DFT results

formula	space group	theory	result
Ca2Au	Pnma, orthorhombic	r2SCAN	elastic modulus c44 15.2 GPa; elastic modulus c55 11.8 GPa; elastic modulus c66 19.5 GPa
C4H14F5InN2	Ibam, orthorhombic	r2SCAN+rVV10	elastic modulus c11 30.7 GPa; elastic modulus c12 24.1 GPa; elastic modulus c13 21.2 GPa; elastic modulus c22 44.3 GPa; elastic modulus c23 35.2 GPa; elastic modulus c33 98.5 GPa
RbNdTe4	P4/nbm	r2SCAN+rVV10	elastic modulus c11 61.2 GPa; elastic modulus c12 34.4 GPa; elastic modulus c13 13.5 GPa; elastic modulus c33 37.9 GPa; elastic modulus c44 13.9 GPa; elastic modulus c66 38.8 GPa
Y2AuAs	Cmcm, orthorhombic	r2SCAN	elastic modulus c11 137 GPa; elastic modulus c12 38.1 GPa; elastic modulus c13 77.0 GPa; elastic modulus c22 138 GPa; elastic modulus c23 56.2 GPa; elastic modulus c33 140 GPa
ordered Hf0.5Zr1.5S3	C2/m, monoclinic	r2SCAN	elastic modulus c46 17.6 GPa
C10H8ClN3O2	P-1, triclinic	r2SCAN+rVV10	elastic modulus c44 8.0 GPa; elastic modulus c55 9.6 GPa; elastic modulus c66 4.0 GPa; elastic modulus c14 -1.1 GPa; elastic modulus c15 -1.9 GPa; elastic modulus c16 -0.1 GPa
Ag4ZnGa7	P-3m1, trigonal	r2SCAN	elastic modulus c11 90.9 GPa; elastic modulus c12 73.3 GPa; elastic modulus c13 59.7 GPa; elastic modulus c33 169 GPa; elastic modulus c44 31.7 GPa; elastic modulus c14 -7.4 GPa
C6H8CoO4	C2/c, monoclinic	r2SCAN+rVV10	elastic modulus c46 8.5 GPa
Ca2AgZnF8	P-1	r2SCAN	elastic modulus c24 -16.4 GPa; elastic modulus c25 1.6 GPa; elastic modulus c26 -8.0 GPa; elastic modulus c34 -12.2 GPa; elastic modulus c35 -1.8 GPa; elastic modulus c36 -4.2 GPa
ordered Ba2GeTe2.5Se1.5	P1, triclinic	r2SCAN+rVV10	elastic modulus c45 0.0 GPa; elastic modulus c46 0.1 GPa; elastic modulus c56 -2.1 GPa
C10H22Br2N2	C2/c, monoclinic	r2SCAN+rVV10	elastic modulus c44 5.9 GPa; elastic modulus c55 6.8 GPa; elastic modulus c66 2.9 GPa; elastic modulus c15 -2.5 GPa; elastic modulus c25 1.2 GPa; elastic modulus c35 -1.8 GPa
MgAu5Zn	P4/mmm, tetragonal	r2SCAN	elastic modulus c11 145 GPa; elastic modulus c12 104 GPa; elastic modulus c13 111 GPa; elastic modulus c33 139 GPa; elastic modulus c44 31.4 GPa; elastic modulus c66 7.4 GPa
Ca2Pt6SiB	R-3m, rhombohedral	r2SCAN	elastic modulus c11 241 GPa; elastic modulus c12 99.8 GPa; elastic modulus c13 136 GPa; elastic modulus c33 214 GPa; elastic modulus c44 57.8 GPa; elastic modulus c14 -22.9 GPa
C3H11NO7P2Zn	P-1	r2SCAN+rVV10	elastic modulus c24 -6.0 GPa; elastic modulus c25 -3.5 GPa; elastic modulus c26 -7.7 GPa; elastic modulus c34 1.6 GPa; elastic modulus c35 -0.9 GPa; elastic modulus c36 2.0 GPa
CuSnF6	P-1, triclinic	r2SCAN	elastic modulus c11 59.3 GPa; elastic modulus c12 -3.7 GPa; elastic modulus c13 29.1 GPa; elastic modulus c22 43.2 GPa; elastic modulus c23 25.0 GPa; elastic modulus c33 87.5 GPa
NiAl2O4	Imma	r2SCAN+U	elastic modulus c11 368 GPa; elastic modulus c12 105 GPa; elastic modulus c13 141 GPa; elastic modulus c22 389 GPa; elastic modulus c23 191 GPa; elastic modulus c33 259 GPa